crystal, system, functional, remark, ⁷¹Ga C_Q [MHz]
amorphous InGaZnO4 of low density (5.24 g/cm³), "Ga atom (bonded to 4 O; to 5 O without the defect; 2.81 Å from the defect) at interstitial H (charge -1; as H on metal; nearest metals Ga at 1.5 Å, Zn at 2.7 Å, Ga at 2.8 Å, Ga at 3.0 Å and In at 3.0 Å)", LAK on r2SCAN geometries, such values missed their lab check; a learned potential made the glass; usually not the lowest form at this charge, 22.6